Calculated properties

At the PBEsol level, YNbO4 (P21) shows a bulk modulus K of 150 GPa. At the r2SCAN+rVV10 level, a (001)-oriented surface of Ta<sub>4</sub>GaSe<sub>8</sub> (F-43m) (10.3 Å film) shows a workfunction of 4.58 eV. According to HSE06@PBE, a (010)-oriented surface of silver sulfide (Cmcm) (13.9 Å film) has an electron affinity χ of 4.27 eV. Experimentally, Ag2S (P21/c) has an electron affinity of 3.66 eV. According to PBE+D3, the (001) surface of Au3Cd2 (C2/m) (14.2 Å film) (remark: doubtful: it includes the strain energy of another functional's geometry) has a surface energy of 1.32 J/m2. At the LAK level, germanium incorporated on the phosphorus sublattice (GeP) (next to 1 Al and 3 In) in AlInPAs (R3m) (1 in 8) (remark: doubtful: the moment doesn't fit the electron count, so bands are partly filled on this k-mesh) shows a calculated width of the largest electronic gap close to E<sub>F</sub> of 1.115 eV and a calculated occupied-unoccupied gap of 0.000 eV. At the GLLB-SC level, Ga<sub>2</sub>InP<sub>2</sub>Sb (I-4m2) shows a calculated minimum direct band gap of 0.547 eV. According to AM05, β-HgS (F-43m) (remark: doubtful) has a polycrystalline P-wave velocity of 3.219 km s⁻¹, an isotropic aggregate V<sub>S</sub> of 1.372 km s⁻¹ and a Θ<sub>D</sub> (elastic) of 155.3 K. Experimentally, HgS (cinnabar, P3121) has a longitudinal speed of sound of 2.4 km/s and a transverse speed of sound of 1.27 km/s. Experimentally, HgS (phase not stated) has a Debye temperature of 152 K (calorimetric, extrapolated to 0 K). At the SevenNet-l3i5 (machine-learned potential) level, Sc<sub>4</sub>ZnMgO<sub>8</sub> (F-43m) shows a bulk modulus K of 141 GPa. According to PBEsol, a (010)-oriented surface of TiHfSi<sub>4</sub> (Amm2) (3.6 Å film) has an average DOS within approximately ±0.2 eV of the Fermi level of 0.969 states/eV per atom. At the PBE level, the (0001) surface of TaGeSi (P3212) (11.1 Å film) shows an average DOS within approximately ±0.2 eV of the Fermi level of 0.678 states/eV per atom. According to PBEsol, iron incorporated on the manganese sublattice (FeMn) in manganese titanate-II (1 in 8) has a net spin magnetisation per cell of 1 μ_B and a highest spin magnetic moment among all atomic sites of 3.743 μ_B. According to rev-vdW-DF2, a sheet of HfSSe (Cm) (1 layer) has a formation enthalpy of -1.46 eV per atom. At the LDA level, a neutral interstitial hydrogen atom (H<sub>i</sub>) in 1T-titanium diselenide (P-3m1) (27-atom cell, Ti-rich) (remark: doubtful: it includes the strain energy of another functional's geometry) shows an E<sub>form</sub> of 0.45 eV. According to HSE06@PBE, a (110)-oriented surface of zircon-type hafnium silicate (4.7 Å film) has a calculated minimum direct band gap of 5.812 eV. According to optB88-vdW, bromine incorporated on the sulfur sublattice (BrS) in dihafnium sulfide (P6<sub>3</sub>/mmc) (1 in 8) (remark: doubtful: it includes the strain energy of another functional's geometry) has a substitutional energy of 2.44 eV. At the PBE level, a neutral Li-on-I antisite in LiIO3 (P63) (30-atom cell) shows a mean outward relaxation of the nearest neighbours around the defect of 0.338 Å and a maximum atomic displacement in the host lattice of 0.872 Å.